First-principles data

Crystal, Symmetry, Theory, Result
Li2HgCdF6, "Cm, No. 8", DFT (r2SCAN), electron effective mass along a direction 14° from [001] 0.47 m₀; effective electron mass at 14° to the a* axis 0.50 m₀; effective mass of electrons along the crystallographic b axis 0.57 m₀
yttrium orthoaluminate, "Pmc21, No. 26", DFT (r2SCAN), effective electron mass in the c direction 0.62 m₀; effective electron mass in the a direction 0.90 m₀; effective mass of electrons along the crystallographic b axis 5.2 m₀
Tl3YNp2Te6, C2/m, r2SCAN+rVV10, effective electron mass in the a direction 0.41 m₀; effective mass of electrons along the crystallographic b axis 0.69 m₀; effective electron mass along c* 3.2 m₀
RbCaMnBr5, "C2/c, No. 15", r2SCAN+U+rVV10, electron effective mass along a direction 10° from the reciprocal axis c* 1.4 m₀; effective mass m_n* for electrons 10° away from the a axis 1.7 m₀; effective mass of electrons along the crystallographic b axis 1.9 m₀
MnMo2O8, "P-1, No. 2", r2SCAN+U+rVV10, effective mass m_n* for electrons 2° away from [1−10] 1.4 m₀; conduction-band effective mass along the [110] axis 5.0 m₀
InNpI6, C2, r2SCAN+rVV10, effective electron mass at 16° to the a* axis 1.1 m₀; effective mass of electrons along the crystallographic b axis 2.1 m₀; electron effective mass along a direction 16° from [001] 2.7 m₀
CdMnI4, "C2/m, No. 12", r2SCAN+U+rVV10, electron effective mass along a direction 4° from [001] 0.37 m₀; effective mass of electrons along the crystallographic b axis 0.54 m₀; effective electron mass at 4° to the a* axis 2.4 m₀
SmTeI, "Pmmn, No. 59", r2SCAN+rVV10, effective electron mass in the a direction 0.64 m₀; effective mass of electrons along the crystallographic b axis 0.77 m₀; effective electron mass in the c direction 1.1 m₀
Hg2SnS2Br2, "P21/c, No. 14", r2SCAN+rVV10, effective electron mass at 10° to the a* axis 0.32 m₀; effective mass of electrons along the crystallographic b axis 1.1 m₀; electron effective mass along a direction 10° from [001] 1.6 m₀
SrNiIrO6, "P312, No. 149", r2SCAN+U, effective mass of conduction electrons within the a–b plane 27 m₀; effective electron mass in the c direction 17 m₀
PbSnTe2, R3m, r2SCAN+rVV10, effective mass of conduction electrons within the a–b plane 0.30 m₀; effective electron mass in the c direction 0.16 m₀
Cs3NaPt2(CN)8·3H2O, C2/c, r2SCAN+rVV10, effective mass of electrons along the crystallographic b axis 0.28 m₀; conduction-band effective mass along the [10−1] axis 4.1 m₀; effective mass m_n* for electrons 4° away from [101] 9.6 m₀